Calculated properties

[ωB97M-V//ωB97X-D3(BJ)] gaseous SbMe2Ph, name: dimethyl(phenyl)antimony: Sb 5p share of the orbital emptied by vertical ionization = 59 %, C 2p share of the orbital emptied by vertical ionization = 17 %, Sb 5s share of the orbital emptied by vertical ionization = 15 %, H 1s share of the orbital emptied by vertical ionization = 5 %, root-mean-square radius of the orbital emptied by vertical ionization = 1.9 Å